Task: estimate the DFT (LDA) result for a freestanding sheet of ordered BiSbSe0.5Te2.5 (remark: doubtful).
Answer: ionization potential 5.27 eV

Task: estimate the DFT (LDA) result for Mg2SnPF3 in P4/mmm.
Answer: density 3.593 g/cm³, mean distance to the nearest neighbour 2.383 Å, lattice constant a 4.765 Å, lattice constant c 5.196 Å and mean distance from the F site to its 4 nearest neighbours 2.454 Å

Task: estimate the Tersoff (force field) result for wurtzite ZnO in P63mc (+3.6% shear strain between [1-100] and [0001]).
Answer: energy relative to the unstrained cell 1.983 meV/atom and shear stress 1.429 GPa

Task: estimate the DFT (LDA) result for FePt2Ni in P4/mmm.
Answer: density of states within about 0.2 eV of the Fermi level 1.041 states/eV per atom, spin polarisation near the Fermi level -54.64 % and largest spin moment on one atom 2.967 μB

Q: What does DFT-PBEsol give for Ga2Al2SnO8 in C2/m ((001) biaxial strain, ε = -1%)?
A: The mean electron mass is 0.33 electron masses.

Task: estimate the HSEsol result for a freestanding sheet of ScSnSbS4.
Answer: theoretical smallest direct gap 1.330 eV

Task: estimate the MACE-MPA-0 (machine-learned potential) result for CrSi2 in Fm-3m.
Answer: lowest optical phonon at the zone centre (negative if imaginary) 281.9 cm⁻¹

Q: What does MACE-MPA-0+D3(BJ) (machine-learned potential) give for MoSSe in P-6m2 (-2.4% biaxial strain in the (0001) plane)?
A: The volume is 18.3 Å³ per atom.